First-principles data

hexafluorobutadiene adsorbed on a free monolayer of MoS2 (not dissociated, surface concentration 0.72E14 cm-2) was studied in r2SCAN+rVV10, where its shortest nonbonded C···S distance between adsorbate C and surface S equals 3.45 Å.